{"compound": "CuFSeSn", "space_group": "P4/nmm, tetragonal", "method": "r²SCAN+SOC", "remark": "The undoped crystal's own electrons and holes change the coefficient by 10 μV/K or more up to 10¹⁸ per cm³ at 600 K and up to 10¹⁹ at 900 K, and the second set's often at heavier doping and lower temperature too. Those values, of which some even have their sign reversed, hang on the gap, and on giving electrons and holes the same relaxation time. r2SCAN usually makes a gap too narrow. HSE06 gives these bands a gap of 1.23 eV", "Seebeck coefficient at zero doping and 600 K with 1/τ(E) ∝ DOS(E) [uV/K]": -567, "Seebeck coefficient at zero doping and 900 K with 1/τ(E) ∝ DOS(E) [uV/K]": -362}
{"compound": "P2V", "space_group": "C2/m, monoclinic", "method": "r²SCAN+SOC", "remark": "The undoped crystal's own electrons and holes change the coefficient by 10 μV/K or more up to 10²¹ per cm³ at 300 K, up to 10²¹ at 600 K and up to 10²¹ at 900 K, and the second set's often at heavier doping and lower temperature too. Those values, of which some even have their sign reversed, hang on the overlap, and on giving electrons and holes the same relaxation time. r2SCAN can close a real gap. HSE06 gives these bands no gap", "Seebeck coefficient at zero doping and 300 K with 1/τ(E) ∝ DOS(E) [uV/K]": -15, "Seebeck coefficient at zero doping and 600 K with 1/τ(E) ∝ DOS(E) [uV/K]": -9, "Seebeck coefficient at zero doping and 900 K with 1/τ(E) ∝ DOS(E) [uV/K]": 2}
{"compound": "Sr2Bi2O2Te3", "space_group": "C2/m", "method": "HSE06+SOC", "Seebeck coefficient at zero doping and 600 K with 1/τ(E) ∝ DOS(E) [uV/K]": 600, "Seebeck coefficient at zero doping and 900 K with 1/τ(E) ∝ DOS(E) [uV/K]": 417}
{"compound": "NbO2", "space_group": "P21/c, monoclinic", "method": "r²SCAN+SOC", "remark": "The undoped crystal's own electrons and holes change the coefficient by 10 μV/K or more up to 10¹⁹ per cm³ at 600 K and up to 10²⁰ at 900 K, and the second set's often at heavier doping and lower temperature too. Those values, of which some even have their sign reversed, hang on the gap, and on giving electrons and holes the same relaxation time. r2SCAN usually makes a gap too narrow. HSE06 gives these bands a gap of 1.16 eV", "Seebeck coefficient at zero doping and 300 K with 1/τ(E) ∝ DOS(E) [uV/K]": -631, "Seebeck coefficient at zero doping and 600 K with 1/τ(E) ∝ DOS(E) [uV/K]": -359, "Seebeck coefficient at zero doping and 900 K with 1/τ(E) ∝ DOS(E) [uV/K]": -266}